We ran r²SCAN+rVV10 on a bilayer of H-MoSeTe (Se-Mo-Te from the bottom) on H-MoSeTe (Te-Mo-Se from the bottom) midway between AbA BcB and AbA CaC stacking (registry given bottom first, anions in caps) (remark: not checked against measurements) and found that its stacking energy relative to AbA BcB is 18.26 meV per unit cell and its distance from the top atomic plane of the lower layer to the bottom atomic plane of the upper layer is 3.279 Å.

When an O atom (bonded to 3 In and 1 Ga; 3.13 Å from the defect) at an O vacancy (charge 0; the missing O was bonded to 2 In and 1 Ga; nearest metals In at 1.6 Å, Ga at 1.7 Å, In at 2.6 Å, In at 3.3 Å and In at 3.6 Å) in amorphous In-Ga-O with In:Ga = 2:1 is calculated with r²SCAN (remark: such values missed their lab check; a learned potential made the glass), the ¹⁷O quadrupolar coupling constant C_Q is 2.34 MHz and the η$_Q$ is 0.65.

We ran RPBE//r²SCAN+rVV10 on the reaction OH* + phenol → OPh* + H2O (surface group's replacement) on hydroxylated α-cristobalite SiO$_2$(101) (single silanols, 4.9 OH/nm²) (cell area 1.63 nm²) (remark: not checked against measurements) and found that its E$_{ads}$ before reaction (negative = bound) is -0.22 eV, its reaction energy after byproduct desorption, relative to the separated reactants is 0.34 eV, its net energy change from isolated reactants to isolated products at the most favorable site examined is 0.30 eV, its pre-desorption reaction energy E$_{rxn}$ (vs. separated reactants) is 0.25 eV and its desorption energy of the gaseous byproduct is 0.09 eV.

We ran rev-vdW-DF2 on the band of the scissor of NH2 bonded to Hf and Si (one mode per cell) at the reacting site before the step N-Hf(NH2)(NEtMe)2* + NH3 → N-Hf(NH2)2(NEtMe)* + HNEtMe (earlier: Hf(NEtMe)4 binds at N-H and loses NEtMe as HNEtMe, then NH3 replaces the grafted group's NEtMe with NH2, releasing HNEtMe) on β-Si$_3$N$_4$(0001) (NH$_2$: 6.0 nm⁻², NH: 6.0 nm⁻²) (1.5 nm² surface cell) (remark: not checked against measurements) and found that its per-cell infrared absorption intensity for light polarized normal to the surface is 3.1 km/mol.

We ran ωB97M-V/SMD//B3LYP-D4 on the silicon nitride wet-etch step in which water, aided by H$_3$PO$_4$, cleaves the Si-N bond of the model cluster SiF$_3$-NHSiH$_3$ in aqueous solution (associative pathway, 3 additional explicit waters, etchant concentration 1 mol/L) (remark: this method missed its lab check; ωB97M-V's Si-N barriers are far below those from measured etch rates) and found that its ΔE‡_elec(gas) contribution to ΔG‡ (25 °C) is 97.1 kJ mol⁻¹, its contribution of implicit solvation to the free energy of activation at 25 °C is -59.9 kJ mol⁻¹, its vibrational zero-point term in the activation Gibbs energy at T = 25 °C is -2.6 kJ mol⁻¹ and its −TΔS contribution to ΔG‡ at 25 °C is 11.2 kJ mol⁻¹.

We ran DD-PBE0 on HSE06 geometries on a Cr-on-Zr substitution in baddeleyite (zirconia) (charge 0, spin 1, about C1 symmetry, nucleus: Zr with 7 O at 2.04 to 2.28 Å, 3.1 Å from the atom with the most spin) (remark: hardly checked against measurements for such a metal; the isotropic part is numerically unsure by about 3 MHz; the isotropic part lacks core polarization) and found that its isotropic component of the ⁹¹Zr hyperfine tensor is -10.1 MHz.

When 1L-SiS in the SnS-type phase (coherent switching, fixed cell) is calculated with r²SCAN+rVV10 (remark: not checked against measurements; the gap closes away from the polar form, so it's sensitive to the k-mesh), the ferroelectric switching barrier is 945.27 meV per 4-atom cell.

When Mg on Si's site next to interstitial C in 4H-SiC (space group P63mc) (4H polytype, charge +1, spin 1/2, on the quasi-cubic site of Si, about Cs symmetry, nucleus: Si with 4 C at 1.88 to 1.91 Å, 2.39 Å from the atom with the most spin) is calculated with r²SCAN on HSE06 geometries, the spin density integrated over the atom's Voronoi cell is 0.038 electrons.

We ran optB88-vdW//rev-vdW-DF2 on CH$_3$NHCH$_2$CH$_2$N(CH$_3$)CH$_3$/NiAl(100) (Al-terminated) (remark: the same calculation in rev-vdW-DF2 missed its lab check) and found that its adsorbate binding energy (negative = attractive) is -2.16 eV and its E$_f$ [CH$_4$(g)/NH$_3$(g)/H$_2$(g) reference] is 2.80 eV.

When the complex formed by a Sr-on-Hf substitution and a F-on-O substitution in HfO$_2$ (hafnium oxide) (space group Pca2$_1$, no. 29) (charge 0, spin 1/2, on the O site with 3 Hf at a mean 2.10 Å, about C1 symmetry, nucleus: Hf with 7 O at 2.02 to 2.27 Å, 2.08 Å from the atom with the most spin) is calculated with HSE (remark: this charge is never the stable one; the electron may be partly the host's own; the isotropic part lacks core polarization), the ¹⁷⁷Hf Fermi contact hyperfine interaction is -26.0 MHz and the dipolar ¹⁷⁷Hf hyperfine coupling constant T (A∥ = a$_{iso}$ + 2T) is -0.78 MHz.

We ran r²SCAN on a Zn atom (with a share of the trapped electrons; neighbours O at 1.99, 2.01 and 2.08 Å; nearest metal In at 2.69 Å; 1.78 Å from the defect) at an O vacancy holding one H (charge -1; as H on metal; the missing O was bonded to 1 In and 2 Zn; nearest metals Zn at 1.8 Å, In at 1.9 Å, Zn at 1.9 Å, In at 3.1 Å and Ga at 3.5 Å) in amorphous InGaZnO_x (In/Ga/Zn molar ratio 3/1/2) (remark: a learned potential made the glass; it may ionize in a larger cell; metals trap two of the electrons, and in HSE06 such forms are almost never as stable as charge +1) and found that its change in s-orbital occupation in the atomic sphere relative to the same atom in the defect-free structure is 0.05.

We ran LAK on r²SCAN geometries on an O atom (bonded to 1 In, 2 Ga and 1 Zn; to 2 In and 2 Zn without the defect; 2.87 Å from the defect) at interstitial H (charge -1; as H on metal; nearest metals Zn at 1.7 Å, Zn at 2.0 Å, In at 2.4 Å, In at 2.8 Å and Ga at 3.6 Å) in amorphous InGaZnO_x (In/Ga/Zn molar ratio 2/3/1) (remark: such values missed their lab check; a learned potential made the glass; usually not the lowest form at this charge; includes a lasting rearrangement of the glass) and found that its ¹⁷O quadrupolar coupling constant C_Q is 3.76 MHz.

When WC (tungsten carbide) (space group P-6m2, no. 187) (structure type WC, shear plane (10-11), shear direction [-12-10], other σ$_{ij}$ = 0) is calculated with GGA-PBEsol (remark: not checked against measurements), the γ$_{eng}$ at τ$_{peak}$ is 21 %.

When a Si atom (bonded to 1 H at 1.67 Å and 4 Si at 2.34 to 2.47 Å; bonded to the added H; 6.5 Å into the Si from the interface) at interstitial H (charge -1; 7.4 Å into the Si from the interface) in a stack of Si$_4$O$_5$N$_2$ on (001) silicon is calculated with r²SCAN ΔSCF on HSE06 geometries (remark: atoms' shifts narrowly missed their lab check; one small model of the interface; the frozen core made Si's shifts 12% too large in test molecules), the Si 2p BE shift (zero at the mean line inside defect-free Si) is -0.47 eV.

We ran ωB97M-V//r²SCAN+rVV10 on acetylacetone (enol) adsorbed on bare anatase TiO2(001) (coverage 0.78 per nm², reacted: split into C5H7O2 (on O and Ti) and H (on O), 1 O-H bond opened) (remark: the real surface's reconstruction is left out; the surface is metastable, as it has a lower form; other products may be lower) and found that its reactive adsorption energy from the gas (negative if exothermic) is -3.20 eV.

When a Cl atom (bonded to Ti of the surface; one of 2 alike) of intact adsorbed GaCl3 on bare TiN(100) (coverage 0.86 per nm²) is calculated with r²SCAN ΔSCF on r²SCAN+rVV10 geometries (remark: its lab check passed, but had no case like this; partly dissociated, with a bond stretched by over 18%; at best metastable, as a reacted form is lower), the BE(Cl 2p3/2) relative to the Fermi edge with single-line experimental calibration is 198.17 eV.

We ran GGA-PBEsol on wurtzite-type GaN with strontium substituted on 4.17% and germanium on 4.17% of the cation sites (stress-free, single Ga$_{44}$Sr$_2$Ge$_2$N$_{48}$ special quasirandom structure, collective polarization reversal through the hexagonal-BN-like intermediate) (remark: not checked against measurements) and found that its ΔE$_{sw}$ (switching barrier) is 451.8 meV per formula unit, its ΔE(reversed − initial), same dopant site occupancy is 2.4 meV per formula unit and its spontaneous polarization P$_s$ (half the switched charge along c) is 131.2 μC cm⁻².

We ran r²SCAN molecular dynamics on the recoil ejection of Cl from the surface of reconstructed OH-terminated amorphous Al$_2$O$_3$ surface with 3.6 HCl/nm² added (kick along the outward normal to the Cl atom, which has no covalent bonds to the surface and is outermost, 1.11 nm² cell at 0 K, one trajectory after a recoil of 6.957 eV) (remark: a learned potential made the glass) and found that its magnetization integrated over the atomic spheres of the Cl at 68.68 fs is 0.00 μB, its magnetization integrated over the atomic spheres of the Cl at 82.18 fs is 0.00 μB and its magnetization integrated over the atomic spheres of the Cl at 95.68 fs is 0.00 μB.

We ran PBEsol (partly with r²SCAN force constants) + T-matrix and Boltzmann transport on an Al interstitial in zinc blende indium phosphide (space group F-43m, no. 216) (charge state +2, 1 unpaired electron, free-carrier scattering neglected, defect concentration 1 × 10²⁰ cm⁻³) (remark: the same calculation in r2SCAN missed its lab check on dopants that give free carriers; the defect's scattering is probably a little low; leaves out scattering by the defect's spin or reorientation) and found that its mean phonon-defect scattering rate τ⁻¹ at a frequency of 0.5 THz is 0.020 ns⁻¹, its mean phonon-defect scattering rate τ⁻¹ at a frequency of 1 THz is 1.1 ns⁻¹, its mean phonon-defect scattering rate τ⁻¹ at a frequency of 1.5 THz is 39 ns⁻¹, its mean phonon-defect scattering rate τ⁻¹ at a frequency of 2 THz is 83 ns⁻¹ and its mean phonon-defect scattering rate τ⁻¹ at a frequency of 3 THz is 96 ns⁻¹.

When the reaction HCOOH* → CHOH* + O* on Ir(211) precovered with 1.8 CH2CHCH2 per nm² (1.09 nm² cell) is calculated with optB88-vdW//rev-vdW-DF2 (remark: the same calculation in rev-vdW-DF2 missed its lab check on clean surfaces' barriers; any barrier to entering the layer is left out), the transition-state energy referenced to the vapour-phase reactant is -0.42 eV.

When the reaction Cl(g) + H* → HCl(g) (abstraction by a radical) at a surface Si atom on H:3C-SiC(001) (2×1 reconstruction) (1.52 nm² supercell) is calculated with RPBE//r²SCAN+rVV10 (remark: not checked against measurements; the path is probably at a poor site), the net reaction energy including product desorption, from separated reactants to separated products is -0.95 eV, the pre-desorption reaction energy, from separated reactants to adsorbed products is -1.00 eV and the desorption energy E$_{des}$ (gaseous product) is 0.05 eV.

When an O atom (neighbours Ga at 1.92 Å (which has 4 O), In at 2.23 Å (4 O), In at 2.23 Å (6 O); 3.18 Å from the defect) at an O vacancy with one H 3.8 Å away (charge 0; as H on metal; the missing O was bonded to 1 In and 2 Ga; the metals nearest to the vacant site are In at 1.5 Å, Ga at 1.8 Å, Zn at 2.3 Å, Ga at 2.8 Å and Zn at 3.7 Å) in amorphous In-Ga-Zn oxide (In:Ga:Zn = 1:2:1) is calculated with r²SCAN (remark: a learned potential made the glass; this form is never the stable one in HSE06), the s-like net spin within the atom's PAW radius is 0.004 electrons and the p-projected spin density integrated over the atomic PAW sphere is 0.086 electrons.

When the surface reaction CH$_3$C(CH)CH$_3$_ads → CH$_3$C(C)CH$_3$_ads + H_ads on RuAl(110), Al/Ru termination is calculated with harmonic transition-state theory on RPBE//rev-vdW-DF2, the log10(k$_f$/s⁻¹) at 200 °C is 11.8, the log10(k$_f$/s⁻¹) at 300 °C is 12.1, the log10(k$_f$/s⁻¹) at 400 °C is 12.4 and the log10 of the reverse rate coefficient in s⁻¹ per surface site at 300 °C, for unit coverages of the reacting species is 5.5.

We ran HSE on the complex formed by a Zn-site vacancy and a W-on-In substitution in InGaZnO$_4$ (IGZO) (space group P2/m, no. 10) (Ga and Zn ordered in rows, charge 0, spin 1/2, on the In site with 6 O at a mean 2.19 Å, about C1 symmetry, nucleus: In with 6 O at 2.14 to 2.24 Å, 3.34 Å from the atom with the most spin) (remark: sensitive to the k-mesh; the isotropic part lacks core polarization) and found that its ¹¹⁵In hyperfine A-tensor eigenvalue with the smallest absolute value is 268 MHz, its intermediate-magnitude principal value of the ¹¹⁵In hyperfine tensor is 268 MHz and its largest-magnitude principal value of the ¹¹⁵In hyperfine tensor is 280 MHz.